Calculated properties

We ran GGA-PBEsol on the band of the umbrella of CH3 bonded to N (mixed with the antisymmetric deformation of CH3 bonded to N; 7 modes per cell) at the reacting site after the step Mg-O-H* + Hf(NMe2)4 → Mg-O-Hf(NMe2)3* + HNMe2 (earlier: MgCp2 binds at O-H and loses Cp as CpH, then H2O replaces the grafted group's Cp with OH, releasing CpH) on α-cristobalite SiO2(101) with 4.9 single silanols per nm² (1.6 nm² cell) (remark: such values missed their lab check in r2SCAN+rVV10; the product may have lower forms) and found that its harmonic vibrational frequency (intensity-weighted average) is 1389 cm⁻¹.